Simulation summary

1. Ti2NbW3Al10 (P4mm, tetragonal): PET-OMAD-S (machine-learned potential) (remark: without LO-TO splitting) highest zone-center phonon 360 cm⁻¹
2. BaCaW2O8 (I-4, tetragonal): SCAN (remark: doubtful) electron effective mass 2.07 electron masses
3. Sn4Hf3GeN8 (Pm, monoclinic), -0.5% biaxial strain parallel to (100): DFT-PBE hole mass (harmonic mean over directions) 0.584 m_e
4. Be3Mg (P-6m2, hexagonal): DFT-r2SCAN density of states within about 0.2 eV of the Fermi level 0.130 states/eV per atom
5. orthorhombic-I HfO2 (Pbca): HSE06@PBE calculated band gap 5.9 eV; vs observed: HfO2 (phase not stated): band gap 5.5 eV (approximate)
6. Ag2HCl (R-3m, rhombohedral): HSE06@PBE calculated band gap 1.1 eV
7. Nb3Co4Si7 (Cmcm, orthorhombic): DFT-PBE volume 14 Å³ per atom
8. CdSnO2 (P4mm, tetragonal): SCAN (remark: doubtful: it includes the strain energy of another functional's geometry) formation energy -1.1 eV per atom
9. MnS2 (Fd-3m): DFT-PBEsol spin polarisation near the Fermi level -10.03 %, largest spin moment on one atom 2.725 μB; vs observed: MnS2 (pyrite, Pa-3): ordered moment 5 μB (for Mn)
10. CaCeZr2O7 (Imma, orthorhombic): DFT-PBE hole mass (harmonic mean over directions) 1.537 m_e
11. titanium(IV) carbide (P63mc, hexagonal): DFT (LDA) density 4.420 g/cm³, mean distance to the nearest neighbour 2.008 Å, lattice constant a 3.502 Å, lattice constant c 8.472 Å, mean distance from the Ti site to its 4 nearest neighbours 2.053 Å; vs observed: TiC (face centered cubic, Fm-3m): density 4.92 g/cm³
12. L11 PtCu, +2% [0001] uniaxial strain, lateral dimensions fixed: DFT-PBE mean distance to the nearest neighbour 2.716 Å, shortest distance from Cu to its first shell of neighbours 2.716 Å, longest distance from Cu to its first shell of neighbours 2.736 Å